BLYP+D3 predicts that the (001) surface of CsSbO2 (space group C2/c) (4.7 Å film) has an electron affinity of 1.5 eV. DFT-PBEsol predicts that a (11-20) slab of BaSrZnAs2 (barium strontium zinc arsenide) (space group #156) (4.4 Å thin film) has an electron affinity of 2.8 eV.